Calculated properties

tetragonal barium titanium oxide, Cr on the Ba site (CrBa), each chemical potential set to the energy per atom of the pure element by rev-vdW-DF2 with HSE06 band edges (remark: the perfect host is probably unstable at 0 K; not checked against measurements) => formation energy for E_F in the middle of the band gap 3.49 eV, most stable charge state with the Fermi level at midgap 3 e
rutile germanium oxide, interstitial Ru atom (Ru_i), each chemical potential set to the energy per atom of the pure element by r2SCAN with HSE06 band edges (remark: a lower state may be missing; not checked against measurements) => formation energy for E_F in the middle of the band gap 4.35 eV, most stable charge state with the Fermi level at midgap 2 e
zinc-blende GeSi (F-43m, cubic), interstitial Cu atom (Cu_i), each chemical potential set to the energy per atom of the pure element by r2SCAN with HSE06 band edges (remark: a lower state may be missing; not checked against measurements) => formation energy for E_F in the middle of the band gap 1.76 eV, most stable charge state with the Fermi level at midgap 1 e
monoclinic arsenic(III) telluride, Sn on the As site (SnAs), 4i lattice site bonded to 6 Te, mean bond length 2.87 Å, formation energies referenced to the elements in their standard phases by r2SCAN+rVV10 with HSE06 band edges (remark: not checked against measurements) => formation energy for E_F in the middle of the band gap -0.30 eV, most stable charge state with the Fermi level at midgap 1 e
orthorhombic tritantalum pentanitride, Al on the Ta site (AlTa), occupying 8f with 6 N neighbours averaging 2.09 Å, pure elements as chemical-potential references by r2SCAN with HSE06 band edges (remark: not checked against measurements) => formation energy for E_F in the middle of the band gap 2.68 eV, most stable charge state with the Fermi level at midgap -2 e
cubic diamond (carbon), interstitial N atom (N_i), each chemical potential set to the energy per atom of the pure element by HSE06 hybrid DFT (remark: a lower state may be missing; not checked against measurements) => formation energy for E_F in the middle of the band gap 9.79 eV, most stable charge state with the Fermi level at midgap 0.00 e, ΔE_f(q = +1) with the Fermi energy at the VBM 9.08 eV, ΔE_f(q = 0) with the Fermi energy at the VBM 9.79 eV, ΔE_f(q = -1) with the Fermi energy at the VBM 13.74 eV
orthorhombic lead zirconium oxide, P on the Zr site (PZr), each chemical potential set to the energy per atom of the pure element by rev-vdW-DF2 with HSE06 band edges (remark: not checked against measurements) => formation energy for E_F in the middle of the band gap 5.04 eV, most stable charge state with the Fermi level at midgap 1 e
anatase (titania), Au on the Ti site (AuTi), each chemical potential set to the energy per atom of the pure element by r2SCAN with HSE06 band edges (remark: not checked against measurements) => formation energy for E_F in the middle of the band gap 11.68 eV, most stable charge state with the Fermi level at midgap 1 e
ferroelectric lithium metatantalate, As on the Ta site (AsTa), each chemical potential set to the energy per atom of the pure element by HSE06 hybrid DFT (remark: a hybrid suits this metal reservoir poorly; not checked against measurements) => formation energy for E_F in the middle of the band gap 6.91 eV, most stable charge state with the Fermi level at midgap 0.00 e, ΔE_f(q = +1) with the Fermi energy at the VBM 6.03 eV, ΔE_f(q = 0) with the Fermi energy at the VBM 6.91 eV, ΔE_f(q = -2) with the Fermi energy at the VBM 14.47 eV
aluminium antimonide (F-43m, cubic), Zr on the Al site (ZrAl), each chemical potential set to the energy per atom of the pure element by HSE06 hybrid DFT (remark: a hybrid suits this metal reservoir poorly; not checked against measurements) => formation energy for E_F in the middle of the band gap 1.37 eV, most stable charge state with the Fermi level at midgap 0.00 e, ΔE_f(q = +1) with the Fermi energy at the VBM 0.57 eV, ΔE_f(q = 0) with the Fermi energy at the VBM 1.37 eV, ΔE_f(q = -1) with the Fermi energy at the VBM 2.75 eV
hafnium zirconate (Cmmm, orthorhombic), Y on the Hf site (YHf), each chemical potential set to the energy per atom of the pure element by HSE06 hybrid DFT (remark: a lower state may be missing; a hybrid suits this metal reservoir poorly; not checked against measurements) => formation energy for E_F in the middle of the band gap 0.82 eV, most stable charge state with the Fermi level at midgap -1 e, ΔE_f(q = +1) with the Fermi energy at the VBM 2.83 eV, ΔE_f(q = 0) with the Fermi energy at the VBM 3.14 eV, ΔE_f(q = -1) with the Fermi energy at the VBM 3.48 eV
CuAu-ordered AlGaAs2 (P-4m2, tetragonal), Y on the Al site (YAl), ordered alloy, chemical potentials referenced to the elemental phases by HSE06 hybrid DFT (remark: a hybrid suits this metal reservoir poorly; not checked against measurements) => formation energy for E_F in the middle of the band gap -0.07 eV, most stable charge state with the Fermi level at midgap 0.00 e, ΔE_f(q = 0) with the Fermi energy at the VBM -0.07 eV
zinc-blende BP (F-43m), As on B's site, with the pure elements as reservoirs by r2SCAN with HSE06 band edges (remark: not converged with the cell's size; not checked against measurements) => formation energy for E_F in the middle of the band gap 4.40 eV, most stable charge state with the Fermi level at midgap 1 e
alpha-SnO (P4/nmm), interstitial Ru, with the pure elements as reservoirs by HSE06 hybrid DFT (remark: an unsure finite-size correction; a lower state may be missing; a hybrid suits this metal reservoir poorly; not checked against measurements) => formation energy for E_F in the middle of the band gap 2.92 eV, most stable charge state with the Fermi level at midgap 1 e, ΔE_f(q = +2) with the Fermi energy at the VBM 2.59 eV, ΔE_f(q = +1) with the Fermi energy at the VBM 2.75 eV, ΔE_f(q = 0) with the Fermi energy at the VBM 3.05 eV
2H-molybdenum(IV) telluride, interstitial B atom (B_i), each chemical potential set to the energy per atom of the pure element by rev-vdW-DF2 with HSE06 band edges (remark: a lower state may be missing; not checked against measurements) => formation energy for E_F in the middle of the band gap 1.21 eV, most stable charge state with the Fermi level at midgap 1 e
IGZO (R3m, rhombohedral), Sn on the In site (SnIn), each chemical potential set to the energy per atom of the pure element by HSE06 hybrid DFT (remark: not checked against measurements) => formation energy for E_F in the middle of the band gap -1.02 eV, most stable charge state with the Fermi level at midgap 1 e, ΔE_f(q = +1) with the Fermi energy at the VBM -2.54 eV